bimolecular surface reaction of RhCl(PF₃)₂ and BH₂ adsorbates to Rh(PF₃)₂ and BH₂Cl adsorbates on the (100) face of rhodium by r²SCAN+rVV10//rev-vdW-DF2 (remark: the same calculation in rev-vdW-DF2 missed its lab check; a bond is so stretched that an adsorbate may be little more than its pieces; only an estimate, as no saddle converged; further bonds break past the saddle; the top lies below the separated reactants or products) → activation barrier with respect to the separately adsorbed reactants 0.80 eV
the reaction H2O* + Br* → HBr* + OH* on Mo(321) precovered with 6.3 Br per nm², 1.11 nm² cell by optB88-vdW//rev-vdW-DF2 (remark: the same calculation in rev-vdW-DF2 missed its lab check on clean surfaces' barriers; the saddle has no imaginary mode on a rigid slab; the saddle is mainly another motion than the bond's breaking) → activation barrier with respect to the separately adsorbed reactants 0.81 eV, transition-state energy relative to the separately adsorbed products 0.20 eV